Formula & Symmetry & Case & Functional & Remark & Ionization energy [eV] \\
\hline
(001) B-type O$_3$Y$_2$ surface & - & thickness t = 5.6 Å & r²SCAN+rVV10 & - & 3.11 \\
potassium palladium fluoride (K$_2$PdF$_4$) & C2/m & (110) surface, thickness t = 10.0 Å & PBEsol & - & 4.62 \\
PbZnTe2 & R3m & sheet, 2 layers & N12 & doubtful & 4.95 \\
magnesium cadmium oxide (MgCd$_2$O$_3$) & Cc & (010) surface, thickness t = 15.6 Å & r²SCAN+rVV10 & - & 5.82 \\
ordered W$_{0.5}$Mo$_{0.5}$S$_{0.5}$Te$_{1.5}$ & P2$_1$/m & 2D form, 2-layer-thick film & rev-vdW-DF2 & - & 4.52 \\
(101) FSeY surface & P4/nmm & thickness t = 10.1 Å & r²SCAN & - & 4.56 \\
cesium rhodium oxide (Cs$_4$RhO$_4$) & C2/m & (010) surface, thickness t = 9.9 Å & PBEsol & - & 3.27 \\
B4CO4 & I-4 & (110) surface, 16.1 Å film & HSE06 & - & 7.94 \\
lutetium thallium sulfide (LuTlS$_2$) & R-3m & (11-20) surface, thickness t = 5.8 Å & HSE06 & - & 4.70 \\
TiSnPtS6 & Cm & sheet, 2 layers & r²SCAN+rVV10 & doubtful & 6.43 \\
yttrium silver sulfide (YAgS$_2$) & P2/m & (100) surface, thickness t = 19.4 Å & HISS & - & 5.80 \\
LiTiSi2O6 & C2/c & (110) surface, 12.6 Å film & r²SCAN+D3(BJ) & - & 3.89 \\
(001) SeSr$_3$Te$_2$ surface & Immm & thickness t = 13.8 Å & r²SCAN & - & 4.49 \\
In2TeSe & P-3m1 & sheet, 2 layers & rev-vdW-DF2 & - & 5.69 \\
CdCN2 & R-3m & (10-10) surface, 6.1 Å film & LDA & - & 5.51 \\
(11-20) Pb$_2$SeSnTe$_2$ surface & P3m1 & thickness t = 8.9 Å & MS0 & - & 4.68 \\